DFT results

- InAs in F$\bar{4}$3m, No. 216, (111) biaxial tension, equal in-plane strains, zero out-of-plane normal stress: DFT (r2SCAN) effective elastic constant of the slowest sound wave at a biaxial strain of 16% 8.0 GPa